Simulation summary

Within HSE06 defect and phase energies in mass-action equilibrium, GaSe, doped with 10^18.05 cm⁻³ Cd and 10^20.7 cm⁻³ Te, grown at 900 °C with anion share 1 is found to have a supersaturation of 0.260 eV.
BaRu2SiAs [I4mm, tetragonal] was studied in r²SCAN, where its volume equals 20.8 Å³ per atom.
Within r2SCAN+rVV10, PtIrCl7F [C2, monoclinic] (spin-paired calculation) is found to have a volume of 23.2 Å³ per atom.
Within GGA-PBE, rock-salt ZrS is found to have a density of 5.73 g/cm³, an energy above competing phases of 270 meV/atom, a cohesive energy of 6.02 eV/atom and a states at Fermi level of 0.69 per eV per atom.